* Tl2GaCrF6 (space group Pmmn): r2SCAN+U Cr atomic magnetic moment μ(Cr) 2.39 μ_B